## Ca2 Sr1 Zn2(100) slab [No. 139], t_film = 7.4 Å
DFT-HSE06 results
work function: 2.66 eV

## Au1 Zn5(101̄0) slab [No. 189], t_film = 8.2 Å
DFT-r2SCAN results
work function: 4.01 eV